Calculated properties

a-SiO$_2$ (4.1 OH/nm²), reaction Ru(tmm)(CO)3 → Ru(tmm)(CO)2* + CO (Ru(tmm)(CO)3 = tricarbonyl(trimethylenemethane)ruthenium) at a full inhibitor layer of (3-aminopropyl)triethoxysilane (bound by APTES + H* → SiC7H18NO2* + C2H6O; 1.4 per nm²), less one molecule per cell,, supercell area of 1.45 nm² by r2SCAN+rVV10 (remark: one patch of a glass that a learned potential made; the slab has a lower form) => d$_{TS}$(Ru–O), reacting atoms 2.70 angstrom, d$_{TS}$(Ru–C), reacting atoms 2.66 angstrom